Calculations on tetragonal BeCdSi2P4 [I-4] (carriers: holes, per-atom: 0.1) with DFT-r2SCAN yield a r2SCAN superconducting transition temperature at a doping of 0.1 holes per atom of 8.1 K, an anisotropic Tc at a doping of 0.1 holes per atom (r2SCAN) of 8.7 K, an EPC constant λ at a p-type doping level of 0.1 holes/atom (r2SCAN) of 0.73 and a r2SCAN logarithmically averaged phonon energy ħω_log at a doping of 0.1 holes per atom of 19.9 meV.

Calculations on Cu2ZnSnTe2Se2 [P1] (carriers: holes, per-atom: 0.1) with DFT-r2SCAN yield a r2SCAN superconducting transition temperature at a doping of 0.1 holes per atom of 0.0 K, an anisotropic Tc at a doping of 0.1 holes per atom (r2SCAN) of 0.0 K, an EPC constant λ at a p-type doping level of 0.1 holes/atom (r2SCAN) of 0.21 and a r2SCAN logarithmically averaged phonon energy ħω_log at a doping of 0.1 holes per atom of 10.1 meV.

Calculations on monoclinic Cu2CdSiSe3S [Cm] (carriers: holes, per-atom: 0.1) with DFT-r2SCAN yield a r2SCAN superconducting transition temperature at a doping of 0.1 holes per atom of 0.2 K, an anisotropic Tc at a doping of 0.1 holes per atom (r2SCAN) of 0.3 K, an EPC constant λ at a p-type doping level of 0.1 holes/atom (r2SCAN) of 0.36 and a r2SCAN logarithmically averaged phonon energy ħω_log at a doping of 0.1 holes per atom of 11.9 meV.

Calculations on tetragonal ordered CdSe0.2S0.8 [I-4] (carriers: holes, per-atom: 0.1) with DFT-r2SCAN yield a r2SCAN superconducting transition temperature at a doping of 0.1 holes per atom of 0.0 K, an anisotropic Tc at a doping of 0.1 holes per atom (r2SCAN) of 0.0 K, an EPC constant λ at a p-type doping level of 0.1 holes/atom (r2SCAN) of 0.18 and a r2SCAN logarithmically averaged phonon energy ħω_log at a doping of 0.1 holes per atom of 8.5 meV.

Calculations on Cu2HgGeSe2S2 [C2] (carriers: holes, per-atom: 0.1) with DFT-r2SCAN yield a r2SCAN superconducting transition temperature at a doping of 0.1 holes per atom of 0.0 K, an anisotropic Tc at a doping of 0.1 holes per atom (r2SCAN) of 0.0 K, an EPC constant λ at a p-type doping level of 0.1 holes/atom (r2SCAN) of 0.29 and a r2SCAN logarithmically averaged phonon energy ħω_log at a doping of 0.1 holes per atom of 11.3 meV.

With DFT-r2SCAN, we obtain for orthorhombic MgHgCd2S4 [Pmn21] (carriers: holes, per-atom: 0.1) a r2SCAN superconducting transition temperature at a doping of 0.1 holes per atom of 0.0 K, an anisotropic Tc at a doping of 0.1 holes per atom (r2SCAN) of 0.0 K, an EPC constant λ at a p-type doping level of 0.1 holes/atom (r2SCAN) of 0.24 and a r2SCAN logarithmically averaged phonon energy ħω_log at a doping of 0.1 holes per atom of 7.7 meV.

With DFT-r2SCAN, we obtain for trigonal Ca2Sb2Te5 [P-3m1] (carriers: holes, per-atom: 0.1) a r2SCAN superconducting transition temperature at a doping of 0.1 holes per atom of 0.8 K, an anisotropic Tc at a doping of 0.1 holes per atom (r2SCAN) of 0.9 K, an EPC constant λ at a p-type doping level of 0.1 holes/atom (r2SCAN) of 0.50 and a r2SCAN logarithmically averaged phonon energy ħω_log at a doping of 0.1 holes per atom of 6.9 meV.

Calculations on Ga2SnTe [P-4m2] (carriers: holes, per-atom: 0.1) with DFT-r2SCAN yield a r2SCAN superconducting transition temperature at a doping of 0.1 holes per atom of 2.5 K, an anisotropic Tc at a doping of 0.1 holes per atom (r2SCAN) of 2.6 K, an EPC constant λ at a p-type doping level of 0.1 holes/atom (r2SCAN) of 0.65 and a r2SCAN logarithmically averaged phonon energy ħω_log at a doping of 0.1 holes per atom of 8.8 meV.

Calculations on AgZn2InTe4 [I-4] (carriers: holes, per-atom: 0.1) with DFT-r2SCAN yield a r2SCAN superconducting transition temperature at a doping of 0.1 holes per atom of 0.0 K, an anisotropic Tc at a doping of 0.1 holes per atom (r2SCAN) of 0.0 K, an EPC constant λ at a p-type doping level of 0.1 holes/atom (r2SCAN) of 0.29 and a r2SCAN logarithmically averaged phonon energy ħω_log at a doping of 0.1 holes per atom of 6.5 meV.

With DFT-r2SCAN, we obtain for K2SiAs2 [Ibam] (carriers: holes, per-atom: 0.1) a r2SCAN superconducting transition temperature at a doping of 0.1 holes per atom of 0.0 K, an anisotropic Tc at a doping of 0.1 holes per atom (r2SCAN) of 0.0 K, an EPC constant λ at a p-type doping level of 0.1 holes/atom (r2SCAN) of 0.080 and a r2SCAN logarithmically averaged phonon energy ħω_log at a doping of 0.1 holes per atom of 16.4 meV.

Calculations on wurtz-stannite Ag2HgGeS4 [Pmn21] (carriers: holes, per-atom: 0.1) with DFT-r2SCAN yield a r2SCAN superconducting transition temperature at a doping of 0.1 holes per atom of 0.5 K, an anisotropic Tc at a doping of 0.1 holes per atom (r2SCAN) of 0.6 K, an EPC constant λ at a p-type doping level of 0.1 holes/atom (r2SCAN) of 0.46 and a r2SCAN logarithmically averaged phonon energy ħω_log at a doping of 0.1 holes per atom of 7.3 meV.